crystal, symmetry, case, theory, result
YTlPbI6, P312, -, evGW0@r²SCAN, calculated smallest direct gap 4.663 eV
MgHgZnCdTe4, Cm, -1% biaxial strain in the (010) plane, HSE, lattice constant a 16.68 Å; lattice constant b 4.585 Å; lattice constant c 7.805 Å; density 5.746 g/cm³; mean distance to the nearest neighbour 2.736 Å; shortest distance from Cd to its first shell of neighbours 2.805 Å